Computed values

[DFT (r2SCAN)] ordered Ga₀.₇₅Al₀.₂₅P (P4̄3m), Ti at the Al position (TiAl), chemically ordered alloy: Bader charge of the Ti atom (defect charge +1) = 1.65 e, Bader charge of the Ti atom (defect charge 0) = 1.53 e, Bader charge of the Ti atom (defect charge -1) = 1.36 e
[DFT (r2SCAN)] diamond-cubic Ge (Fd3̄m), Ti substitutional (TiGe): Bader charge of the Ti atom (defect charge -1) = 1.28 e